Calculated properties

With ωB97X-D3(BJ), we obtain for GeCl4 + H2O2 → GeCl3OOH + HCl (gas-phase protonolysis) a distance between the newly bonded Ge and O atoms in the first product of 1.78 Å, a MBO of the newly formed Ge–O bond in product 1 of 1.10, a q_Ge (Hirshfeld, product 1) of 0.47 e, a length of the new hydrogen–chlorine bond in the second reaction product of 1.28 Å and a H-Cl Mayer BO (bond formed, product 2) of 0.99.